r2SCAN meta-GGA run on Ru (No. 194), freestanding 2.35 nm (10-10) film, 20 atomic layers thick, outermost Ru layer on each side 0.78 Å from the subsurface layer before relaxation (remark: magnetic here, unlike the bulk, perhaps spuriously; functionals differ widely on its moments) finished: maximum atomic magnetic moment = 0.45 Bohr magnetons, lowest signed atom-resolved magnetic moment (positive along the largest moment) = -0.45 Bohr magnetons, sum of local magnetic moments per 20-atom cell = 0.00 Bohr magnetons
r2SCAN meta-GGA run on Mo3Si (No. 223), freestanding 0.43 nm (100) film, slab of 3 atomic layers ending in molybdenum/silicon planes on both sides (remark: magnetic here, unlike the bulk, perhaps spuriously) finished: maximum atomic magnetic moment = 0.25 Bohr magnetons, lowest signed atom-resolved magnetic moment (positive along the largest moment) = -0.10 Bohr magnetons, sum of local magnetic moments per 7-atom cell = 0.88 Bohr magnetons
PBEsol on rescaled r²SCAN geometries run on Rh (No. 225), freestanding 1.35 nm (110) film, 10-layer slab (remark: functionals differ widely on its moments) finished: maximum atomic magnetic moment = 0.00 Bohr magnetons
PBEsol on rescaled r²SCAN geometries run on CoSi (No. 198), freestanding 0.65-nm-diameter nanowire oriented along the [100] direction, modeled as a periodic Co7Si7 cell of 14 atoms (remark: partly reconstructed from the ideal cut) finished: maximum atomic magnetic moment = 1.17 Bohr magnetons, lowest signed atom-resolved magnetic moment (positive along the largest moment) = -0.02 Bohr magnetons, sum of local magnetic moments per 14-atom cell = 3.31 Bohr magnetons
PBEsol on rescaled r²SCAN geometries run on Mo2N (No. 141), freestanding 0.55-nm-diameter nanowire oriented along the [110] direction, modeled as a periodic Mo8N4 cell of 12 atoms (remark: partly reconstructed from the ideal cut; functionals differ widely on its moments; its moments gain little, and may vanish with more k-points) finished: maximum atomic magnetic moment = 0.00 Bohr magnetons
PBEsol on rescaled r²SCAN geometries run on Ta (No. 229), freestanding 0.63-nm-diameter nanowire oriented along the [110] direction, periodic cell containing 8 atoms (remark: functionals differ widely on its moments; its moments gain little, and may vanish with more k-points) finished: maximum atomic magnetic moment = 0.00 Bohr magnetons
DFT (PBEsol) run on Co (No. 194), (0001) cleavage through a layer of substitutional Pd on Co sites, 4.78 Pd atoms/nm² (1 per 4 primitive surface cells), charge-neutral supercell, cleaved between atomic layers 1.98 Å apart finished: maximum local magnetic moment at a rigid opening of 2.2 Å = 1.77 Bohr magnetons, largest local moment μ_max in the unrelaxed, widely separated halves = 1.76 Bohr magnetons
RPBE on rescaled r²SCAN geometries run on TiAl3 (No. 139), freestanding 0.23 nm (112) film, D022 structure, 1 atomic layer finished: maximum atomic magnetic moment = 1.38 Bohr magnetons, lowest signed atom-resolved magnetic moment (positive along the largest moment) = 0.01 Bohr magnetons, sum of local magnetic moments per 4-atom cell = 1.43 Bohr magnetons